At the DFT-HSE06 level, Y_Sn in rutile tin(IV) oxide (space group P4₂/mnm, tetragonal) (charge state 0, total spin 1/2, point group approx. Cs) shows an integrated spin density summed over all O sites of 1.02 electrons, an integrated spin density summed over all Sn sites of -0.02 electrons and an integrated spin density summed over all Y sites of -0.01 electrons.